Ba2Pd2In [C2/c] by r²SCAN → Im ε_inter at ħω = 3 eV 7.6, Im ε_inter at ħω = 5 eV 4.3
Ni2RhPt [P4/mmm] by r²SCAN → Im ε_inter at ħω = 3 eV 12, Im ε_inter at ħω = 5 eV 4.7